Compound  Symmetry  Theory  Remark  Formation energy from the elements [eV atom⁻¹]
NiPt3MoSi7  Pmm2, #25  vdW-DF2  doubtful: it includes the strain energy of another functional's geometry  0.03
Nb3Sb  Pm-3n, #223  LAK  -  -0.35
MoCdF6  P63/mmc, #194  WC  doubtful: it includes the strain energy of another functional's geometry  -2.09
AgSi2As3  Cc, #9  PBEsol  -  0.03
PdPt2CoGe4  Pm, #6  PET-OMat-S (machine-learned potential)  -  -0.41
Zn2CdSnO4  Imm2  SevenNet-0 (machine-learned potential)  -  -1.08
Cr2SSe2  R-3m, #166  rev-vdW-DF2  -  -0.54
TiMgP2O8  C2/m, #12  MACE-MPA-0 (machine-learned potential)  -  -2.72